Simulation summary

| Compound | Space group | Case | Functional | Remark | E_form [eV] |
|---|---|---|---|---|---|
| monoclinic scandium(III) sulfide (Sc2S3) | C2/c | neutral Sc vacancy defect (VSc) (site 2 of 2), Sc-rich limit, 30-atom supercell | MS2 | doubtful: it includes the strain energy of another functional's geometry | 8.87 |